crystal, case, functional, remark, "ordinary component of the high-frequency dielectric tensor, E ⊥ c", "ε∞,∥"
wurtzite Al₀.₆₇Sc₀.₃₃N co-doped with Ca on 8.33% of cation sites and O on 8.33% of anion sites, "stress-free, one quasi-random Al28Sc16Ca4N44O4 cell", HSE06, the same calculation in r2SCAN+rVV10 missed its lab check, 4.68, 4.82
"wz-GaN:Zn,Nb with 25% Zn and 12.5% Nb as percentages of all cation sites", "stress-free, one quasi-random Ga30Zn12Nb6N48 cell", r²SCAN, the same calculation in r2SCAN+rVV10 missed its lab check, 6.25, 6.61
"wurtzite AlN doped with Si (12.5% of cation sites), charge-compensated by cation vacancies (4.17% of cation sites)", "stress-free, one quasi-random Al40Si6N48 cell", r2SCAN+rVV10, this method missed its lab check, 4.20, 4.39
"wz-GaN:Ca,Zr with 12.5% Ca and 12.5% Zr as percentages of all cation sites", "stress-free, one quasi-random Ga36Ca6Zr6N48 cell", r2SCAN+rVV10, this method missed its lab check, 5.85, 6.01